With TASK, we obtain for O vacancy with 2 added H atoms near the amorphous SiO2/amorphous InGaZnO4 interface (6.4 Å into the a-InGaZnO4 from interface 1) (remark: one site in one model; the glass itself may hold the carrier; the passivant doesn't stay bonded at the defect; includes a wider rearrangement of the stack; an unsure charge correction; its depth differs with its charge; the same calculation in HSE06 missed its lab check) an Et − Ev (+4/+2), a-InGaZnO4 of 2.00 eV.